Calculations on the (112) surface of Ta2ZnGa5 intermetallic (No. 115) with r2SCAN yield a work function of 4.27 eV.
With r2SCAN, we obtain for the scandium rhodium oxide Sc3RhO6 (No. 148) a bulk modulus of 194 GPa.